| Compound | Space group | System | Functional | Remark | Energy of substitution [eV] |
|---|---|---|---|---|---|
| GdLa3O | Cmmm, No. 65 | Sc_Gd, substitution level 1/6 | DFT (PBEsol) | - | 0.06 |
| ZrAuIn | P63mc, No. 186 | W_Zr, substitution level 1/12 | HSE06 hybrid DFT | doubtful: it includes the strain energy of another functional's geometry | 3.87 |
| fluorite-type PtAl2 | Fm-3m | Pd substituting for Al, 1 in 16 | DFT (PBEsol) | doubtful | 1.05 |
| Li2SnGeS4 | Cm, No. 8 | Bi_Sn, substitution level 1/4 | r2SCAN meta-GGA | - | 1.30 |
| chalcopyrite CuGaTe2 | I-42d | Bi substituting for Cu, 1 in 8 | r2SCAN+D3(BJ)-ATM | doubtful | 3.09 |
| CaLaCuSe2Te | Cmcm, No. 63 | Cl_Te, substitution level 1/6 | r2SCAN meta-GGA | - | -0.07 |
| Au3Sb2 | Ibam, No. 72 | As_Sb, substitution level 1/12 | r2SCAN meta-GGA | - | 0.31 |
| chalcopyrite CdSiAs2 | - | Bi_Cd, substitution level 1/8 | r2SCAN meta-GGA | - | 2.33 |
| Cd3Hg3S4Se2 | P3m1 | As substituting for Se (next to 4 Cd), 1 in 6 | r2SCAN meta-GGA | - | 2.18 |
| Pb2SeTe | Pmmn, No. 59 | Sb_Te, substitution level 1/8 | DFT (PBEsol) | - | 1.10 |
| Zr3O | R-3c | S substituting for O, 1 in 8 | MACE-MPA-0 (machine-learned potential) | - | 3.21 |
| GeSe2 | I-42d, No. 122 | Bi_Ge, substitution level 1/16 | PBEsol+D3 | doubtful: it includes the strain energy of another functional's geometry | 1.35 |
| WMoO4 | C2/m, No. 12 | In_Mo, substitution level 1/6 | HSE06 hybrid DFT | doubtful: the cell isn't fully relaxed | 2.30 |
| Ag7Al | Fm-3m, No. 225 | Sn_Al, substitution level 1/4 | HSE06 hybrid DFT | - | 0.11 |
| Mg4ZrNb3N8 | R-3m | W substituting for Nb, 1 in 6 | MACE-MPA-0 (machine-learned potential) | - | 1.68 |
| 6H-SiC | P63mc, No. 186 | Pd_Si (site 3 of 3), substitution level 1/24 | optB88-vdW | doubtful: it includes the strain energy of another functional's geometry | 4.79 |
| Ge5Si9C2 | Pm, No. 6 | Al_Si (site 4 of 9), substitution level 1/18 | SCAN | doubtful: it includes the strain energy of another functional's geometry | 0.80 |
| Sn5S6Se4 | Cm, No. 8 | Al_Sn (next to 6 S), substitution level 1/10 | rVV10 | doubtful: it relaxed to a cell whose proportions differ from the given one's by over 8% | -0.80 |
| Ag2InBSe4 | I-4 | Ti substituting for In, 1 in 4 | PET-OMat-S (machine-learned potential) | - | -0.61 |
| BaO8Cl2 | Fddd, No. 70 | F_O (2-fold site), substitution level 1/32 | r2SCAN+D4 | - | -0.05 |
| MgCd5SeTe5 | Pm, No. 6 | As_Te (site 1 of 5), substitution level 1/10 | DFT (PBEsol) | - | 1.41 |
| Sn2Pt2S5Se3 | Pm, No. 6 | P_S (site 2 of 5), substitution level 1/10 | r2SCAN+D3(BJ) | - | 1.72 |
| Ba2LaTaO6 | R-3, No. 148 | S_O, substitution level 1/18 | DFT (PBEsol) | - | 2.69 |
| rock-salt SnSe | - | Ta_Sn, substitution level 1/16 | HSE06 hybrid DFT | doubtful: it includes the strain energy of another functional's geometry | 1.76 |
| Ca2CuO3 | Immm, No. 71 | Na_Ca, substitution level 1/10 | vdW-DF-C09 | doubtful: it includes the strain energy of another functional's geometry | 3.44 |
| Rb2MnSe2 | Ibam, No. 72 | Na_Rb, substitution level 1/12 | HSE06 hybrid DFT | not the ground state | 0.52 |
| Ba2YB2O6Cl | P21/m | Sr substituting for Y, 1 in 4 | r2SCAN+D3(BJ) | doubtful: it includes the strain energy of another functional's geometry | 4.59 |
| Sc3Cu2Zn | P4/mmm, No. 123 | Sn_Zn, substitution level 1/4 | DFT (PBEsol) | - | -0.75 |
| Y4RuCu2Zn | R-3m | Fe substituting for Cu, 1 in 8 | PET-OMat-S (machine-learned potential) | - | 0.93 |
| AgTe3I | Pmna, No. 53 | S_Te (3-fold site), substitution level 1/24 | rVV10 | doubtful: it includes the strain energy of another functional's geometry | -0.09 |
| Ni3Si | Pm-3m, No. 221 | As_Ni, substitution level 1/24 | r2SCAN+rVV10 | - | 1.87 |
| Ti4MoC4N | R-3m, No. 166 | W_Mo, substitution level 1/4 | PET-OMat-S (machine-learned potential) | - | 0.07 |